First-principles data

* α-Al$_2$O$_3$, hydrogen–yttrium complex (H$_{\mathrm{i}}$–Y$_{\mathrm{Al}}$), charge 0, spin 1/2, about C1 symmetry, nucleus: H with 2 Al at 1.91 to 2.00 Å and 6 O at 2.00 to 2.11 Å, part of the defect and with the most spin: PBEsol on HSE06 geometries (remark: this charge is never the stable one) A$_{iso}$(¹H) 1272 MHz, axial component b of the ¹H hyperfine tensor (with A∥ = a + 2b) 7.35 MHz, atomic spin population (Voronoi partitioning) 0.613 electrons
* bixbyite In$_2$O$_3$ (Ia$\bar{3}$), hydrogen–carbon complex (H$_{\mathrm{i}}$–C$_{\mathrm{O}}$), charge 0, spin 1/2, about C1 symmetry, nucleus: H with 1 C at 1.10 Å, part of the defect, 1.1 Å from the atom with the most spin: PBEsol on HSE06 geometries (remark: this charge is never the stable one) A$_{iso}$(¹H) -27.0 MHz, axial component b of the ¹H hyperfine tensor (with A∥ = a + 2b) -13.7 MHz, atomic spin population (Voronoi partitioning) 0.057 electrons
* monoclinic ZrO2 (P21/c), Cl on O's site next to interstitial H, charge +1, spin 1/2, on the O site with 3 Zr at a mean 2.09 Å, about C1 symmetry, nucleus: H with 1 O at 0.97 Å and 1 Zr at 2.39 Å, part of the defect, 2.7 Å from the atom with the most spin: DD-PBE0 on HSE06 geometries (remark: this charge is never the stable one) A$_{iso}$(¹H) 3.05 MHz, axial component b of the ¹H hyperfine tensor (with A∥ = a + 2b) 2.91 MHz, atomic spin population (Voronoi partitioning) 0.038 electrons
* wurtzite AlN (P6$_3$mc), hydrogen–hafnium complex (H$_{\mathrm{i}}$–Hf$_{\mathrm{Al}}$), charge -1, spin 1/2, about C1 symmetry, nucleus: H with 2 Al at 1.80 to 1.81 Å and 1 Hf at 1.86 Å, part of the defect, 1.86 Å from the atom with the most spin: DD-PBE0 on HSE06 geometries A$_{iso}$(¹H) -2.87 MHz, axial component b of the ¹H hyperfine tensor (with A∥ = a + 2b) 2.77 MHz, atomic spin population (Voronoi partitioning) 0.004 electrons
* zinc-blende GaP (F-43m), vacancy of Ga next to interstitial H, charge 0, spin 1, about C3v symmetry, nucleus: H with 1 P at 1.41 Å, part of the defect, 2.86 Å from the atom with the most spin: DFT-HSE06 A$_{iso}$(¹H) 0.61 MHz, axial component b of the ¹H hyperfine tensor (with A∥ = a + 2b) 0.64 MHz, atomic spin population (Voronoi partitioning) 0.039 electrons
* hexagonal La2O3 (P-3m1), Zr on La's site next to interstitial H, charge +1, spin 1/2, about C1 symmetry, nucleus: H with 1 O at 1.02 Å, 1 Zr at 2.42 Å and 3 La at 2.69 to 2.91 Å, part of the defect and with the most spin: DFT-HSE06 (remark: this charge is never the stable one) A$_{iso}$(¹H) 7.50 MHz, axial component b of the ¹H hyperfine tensor (with A∥ = a + 2b) 28.2 MHz, atomic spin population (Voronoi partitioning) 0.342 electrons, s-orbital spin population in the atom's PAW sphere 0.004 electrons, p contribution to the site's PAW-sphere spin magnetisation 0.020 electrons
* monoclinic HfO$_2$ (P2$_1$/c), hydrogen–strontium complex (H$_{\mathrm{i}}$–Sr$_{\mathrm{Hf}}$), charge 0, spin 1/2, about C1 symmetry, nucleus: H with 1 O at 0.97 Å, 1 Hf at 2.36 Å and 1 Sr at 2.75 Å, part of the defect, 3.88 Å from the atom with the most spin: r2SCAN on HSE06 geometries (remark: this charge is never the stable one) A$_{iso}$(¹H) -0.02 MHz, axial component b of the ¹H hyperfine tensor (with A∥ = a + 2b) 0.95 MHz, atomic spin population (Voronoi partitioning) 0.000 electrons